First-principles data

[vdW-DF-C09] Rh3YP (100) (I4mm), 3.9 Å film: work function = 4.0 eV